Calculated properties

Task: estimate the N12 result for intermetallic Li2RhGa (space group F-43m, cubic) ((001) in-plane biaxial strain of +2.4%, no out-of-plane cell relaxation).
Answer: min. optical phonon freq. at Γ (imag. as negative) 177.3 cm⁻¹

Q: What does MACE-MPA-0 (machine-learned potential) give for In4N2AsSb (space group P3m1, trigonal)?
A: The min. optical phonon freq. at Γ (imag. as negative) is 19.66 cm⁻¹.